Calculated properties

* monoclinic ZrO2 (space group P21/c), Cl replacing O neighboring Ta replacing Zr, charge 0, spin 1, on the O site with 3 Zr at a mean 2.09 Å, about C1 symmetry, nucleus: Cl with 1 Ta at 2.36 Å, 2 Zr at 2.44 to 2.61 Å and 3 O at 2.65 to 2.71 Å, part of the defect, 2.36 Å from the atom with the most spin: DD-PBE0 on HSE06 geometries (remark: the isotropic part lacks core polarization) ³⁵Cl isotropic hyperfine coupling constant -3.09 MHz, axial part b of the chlorine-35 hyperfine interaction (where A∥ = a + 2b) -0.90 MHz
* 4H-SiC, Cl replacing C neighboring the F interstitial, 4H polytype, charge +1, spin 1/2, on the hexagonal site of C, about C1 symmetry, nucleus: Cl with 4 Si at 2.06 to 2.55 Å and 1 F at 2.18 Å, part of the defect, 2.55 Å from the atom with the most spin: HSE06 (remark: the isotropic part lacks core polarization; in a test radical the isotropic part was over 25% off the all-electron value) ³⁵Cl isotropic hyperfine coupling constant 69.9 MHz, axial part b of the chlorine-35 hyperfine interaction (where A∥ = a + 2b) 2.48 MHz